Within rev-vdW-DF2, a two-dimensional structure of CdI2-type Br2Fe (N = 3 layers) is found to have a density of states within about 0.2 eV of the Fermi level of 0.939 states/eV per atom, a spin polarisation near the Fermi level of -100 % and a largest spin moment on one atom of 3.452 μB.
tetragonal GeSiW (I4mm, No. 107) was studied in DFT (PBEsol), where its density of states within about 0.2 eV of the Fermi level equals 0.161 states/eV per atom, its mean Fermi velocity equals 4.933 10⁵ m/s, its shear modulus (Hill average) equals 167.4 GPa, its Young's modulus (Hill average) equals 397.7 GPa, its elastic constant C11 equals 385.7 GPa and its elastic constant C12 equals 137.2 GPa.
The (110) surface of B2 NiAl (Pm-3m) (10.2 Å film) was studied in revPBE, where its density of states within about 0.2 eV of the Fermi level equals 0.503 states/eV per atom.
orthorhombic ordered W0.5Mo0.5(010) surface (Cmme, No. 67) (4.4 Å slab) was studied in DFT (PBEsol), where its density of states within about 0.2 eV of the Fermi level equals 0.976 states/eV per atom.
rhombohedral tin phosphide SnP3(10-11) surface (R-3m, No. 166) (5.4 Å slab) was studied in DFT (r2SCAN), where its density of states within about 0.2 eV of the Fermi level equals 0.272 states/eV per atom.
The (010) surface of PdAuSn8 (C222) (17.4 Å film) was studied in DFT (PBEsol) (remark: doubtful), where its density of states within about 0.2 eV of the Fermi level equals 0.450 states/eV per atom.
Within DFT (PBEsol), a (100) film of Fe2Co4Ni (about 10 Å thick (on the ordered crystal's own axes), with Ir for the outermost Co) is found to have a density of states within about 0.2 eV of the Fermi level of 1.117 states/eV per atom, a spin polarisation near the Fermi level of -39.92 % and a largest spin moment on one atom of 2.611 μB.
Within DFT (LDA), VMnB2 (Amm2) is found to have a density of states within about 0.2 eV of the Fermi level of 0.650 states/eV per atom, a mean Fermi velocity of 2.751 10⁵ m/s, a spin polarisation near the Fermi level of 35.79 % and a largest spin moment on one atom of 1.614 μB.
Within rSCAN, rhombohedral cadmium tin arsenide CdSnAs2(11-20) surface (R-3m, No. 166) (6.0 Å slab) is found to have a density of states within about 0.2 eV of the Fermi level of 0.690 states/eV per atom.
Within DFT (LDA), a slab model of the (001) surface of Rh-Al compound Rh2Al9 (thickness ≈ 9 Å) is found to have a density of states within about 0.2 eV of the Fermi level of 0.344 states/eV per atom.
Within DFT (PBEsol), the (100) surface of C54 TiGe2 (Fddd) (5.0 Å film) is found to have a density of states within about 0.2 eV of the Fermi level of 0.702 states/eV per atom.
A slab model of the (0001) surface of Sb (thickness ≈ 15 Å, Sn substituted for the outermost Sb) was studied in DFT (PBEsol) (remark: doubtful), where its density of states within about 0.2 eV of the Fermi level equals 0.637 states/eV per atom.
Within DFT (LDA), tetragonal Ti-Ag-Cu compound Ti2AgCu(110) surface (P4mm, No. 99) (8.9 Å slab) is found to have a density of states within about 0.2 eV of the Fermi level of 0.877 states/eV per atom.
Within DFT (PBEsol), orthorhombic palladium platinum germanide PdPtGe2(100) surface (Pmn21, No. 31) (5.5 Å slab) is found to have a density of states within about 0.2 eV of the Fermi level of 0.471 states/eV per atom.
orthorhombic ordered W0.5Mo0.5Si2(100) surface (Cmmm, No. 65) (4.5 Å slab) was studied in DFT (PBE), where its density of states within about 0.2 eV of the Fermi level equals 0.687 states/eV per atom.
A two-dimensional structure of tetragonal copper tin oxide CuSnO2 (P4mm, No. 99) (N = 4 layers) was studied in vdW-DF (remark: doubtful), where its density of states within about 0.2 eV of the Fermi level equals 0.381 states/eV per atom.
rock salt AsSn(001) surface (11.4 Å slab) was studied in RPBE+D3 (remark: doubtful), where its density of states within about 0.2 eV of the Fermi level equals 0.448 states/eV per atom.
Within PBE+D3(BJ), monoclinic palladium tantalum niobium sulfide PdTaNbS6 (Cm, No. 8) is found to have a density of states within about 0.2 eV of the Fermi level of 0.154 states/eV per atom.
Within DFT (PBE), the (001) surface of InGaBi2 (P42/nmc) (19.7 Å film) (remark: doubtful) is found to have a density of states within about 0.2 eV of the Fermi level of 0.335 states/eV per atom.
tetragonal Ag-Cu compound AgCu (P4/nmm, No. 129) was studied in DFT (PBEsol), where its density of states within about 0.2 eV of the Fermi level equals 0.278 states/eV per atom and its mean Fermi velocity equals 10.89 10⁵ m/s.
Within DFT (PBEsol), L12 Fe3Ni (Pm-3m, No. 221) is found to have a density of states within about 0.2 eV of the Fermi level of 1.257 states/eV per atom, a spin polarisation near the Fermi level of -50.20 % and a largest spin moment on one atom of 2.548 μB.
hexagonal Ti-Al compound TiAl(11-20) surface (P-6m2, No. 187) (8.5 Å slab) was studied in DFT (PBE), where its density of states within about 0.2 eV of the Fermi level equals 0.885 states/eV per atom.
Within DFT (r2SCAN), MoO2-type O2Tc(010) surface (7.1 Å slab) is found to have a density of states within about 0.2 eV of the Fermi level of 0.557 states/eV per atom.
body-centered tetragonal In(001) surface (14.0 Å slab) was studied in PBEsol+D3(BJ)+SOC, where its density of states within about 0.2 eV of the Fermi level equals 0.502 states/eV per atom.
Within DFT (PBEsol), rhombohedral CNNbZr(11-20) surface (R3m, No. 160) (8.0 Å slab) is found to have a density of states within about 0.2 eV of the Fermi level of 0.418 states/eV per atom.
monoclinic yttrium aluminum tin silicide Y2AlSnSi2(010) surface (C2/m, No. 12) (6.2 Å slab) was studied in DFT (PBEsol), where its density of states within about 0.2 eV of the Fermi level equals 0.516 states/eV per atom.
Within DFT (LDA), a slab model of the (100) surface of GeTe (thickness ≈ 12 Å, Cd substituted for the outermost Ge) is found to have a density of states within about 0.2 eV of the Fermi level of 0.336 states/eV per atom.
orthorhombic Mo-Al compound Mo3Al(010) surface (Immm, No. 71) (8.8 Å slab) was studied in DFT (PBE), where its density of states within about 0.2 eV of the Fermi level equals 0.883 states/eV per atom.
Within DFT (PBEsol), a slab model of the (11-20) surface of Hf-Al compound HfAl (thickness ≈ 8 Å, Lu substituted for the outermost Al) (remark: doubtful) is found to have a density of states within about 0.2 eV of the Fermi level of 1.027 states/eV per atom.
β-MoB2 (R-3m) was studied in DFT (PBEsol), where its density of states within about 0.2 eV of the Fermi level equals 0.306 states/eV per atom.
Within DFT (r2SCAN), orthorhombic BCr is found to have a density of states within about 0.2 eV of the Fermi level of 0.596 states/eV per atom and a mean Fermi velocity of 3.648 10⁵ m/s.
tetragonal Rh-Pt compound RhPt(101) surface (P4/mmm, No. 123) (15.8 Å slab) was studied in DFT (PBE), where its density of states within about 0.2 eV of the Fermi level equals 1.915 states/eV per atom.